First-principles data

With HSE06, we obtain for K2Be2Si6O15 in #36 an optical dielectric constant of 2.30, a n of 1.52, an optical birefringence of 0.006, an electronic zero-frequency reflectivity R(0) of 0.042 and a high-frequency polarizability α∞ of 23.9 Å³ per formula unit.
With HSE06, we obtain for C6H8CoO4 in #15 an optical dielectric constant of 2.59, a n of 1.61, an optical birefringence of 0.075, an electronic zero-frequency reflectivity R(0) of 0.054 and a high-frequency polarizability α∞ of 13.9 Å³ per formula unit.
Calculations on CuN2F2 in #12 with r2SCAN+rVV10 and HSE06 yield an optical dielectric constant of 2.11, an ionic contribution to the dielectric constant of 1.29, a n of 1.45, an optical birefringence of 0.080, an electronic zero-frequency reflectivity R(0) of 0.034 and a high-frequency polarizability α∞ of 4.43 Å³ per formula unit.
Calculations on Pd2AuF6 in #12 with HSE06 yield an optical dielectric constant of 3.46, a n of 1.86, an optical birefringence of 0.382, an electronic zero-frequency reflectivity R(0) of 0.090 and a high-frequency polarizability α∞ of 14.8 Å³ per formula unit.
With r2SCAN and r2SCAN+rVV10, we obtain for grumiplucite (Bi2HgS4) an optical dielectric constant of 10.0, an ionic contribution to the dielectric constant of 34.9, a n of 3.16, an optical birefringence of 0.285, an electronic zero-frequency reflectivity R(0) of 0.270 and a high-frequency polarizability α∞ of 31.8 Å³ per formula unit.
Calculations on La2Fe2O3S2 in #139 with r2SCAN and HSE06 yield an optical dielectric constant of 5.56, an ionic contribution to the dielectric constant of 19.4, a n of 2.36, an optical birefringence of 0.132, an electronic zero-frequency reflectivity R(0) of 0.163 and a high-frequency polarizability α∞ of 21.0 Å³ per formula unit.
Calculations on MgVP4O12 in #15 with HSE06 yield an optical dielectric constant of 2.54, a n of 1.59, an optical birefringence of 0.018, an electronic zero-frequency reflectivity R(0) of 0.052 and a high-frequency polarizability α∞ of 17.6 Å³ per formula unit.
Calculations on strontium metaniobate in #193 with HSE06 yield an optical dielectric constant of 3.86, a n of 1.97, an optical birefringence of 0.339, an electronic zero-frequency reflectivity R(0) of 0.106 and a high-frequency polarizability α∞ of 15.2 Å³ per formula unit.